Calculated properties

| compound | system | theory | remark | reacting H···Cl separation at the transition state [Å] | reacting Ta···O separation at the transition state [Å] | reacting O···H separation at the transition state [Å] | reacting Ta···Cl separation at the transition state [Å] |
|---|---|---|---|---|---|---|---|
| methylated amorphous SiO2 (a model of SiOCH), with 2.8 Si-CH3 and 1.4 OH per nm² | reaction O-H* + TaCl5 → O-TaCl4* + HCl at a full inhibitor layer of (dimethylamino)trimethylsilane (bound by SiMe3(NMe2) + H* → SiC3H9* + C2H7N; 0.7 per nm²), 1.45 nm² cell | r2SCAN+rVV10 | one patch of a glass that a learned potential made; the slab may have a lower form | 1.42 | 2.04 | 1.42 | 2.67 |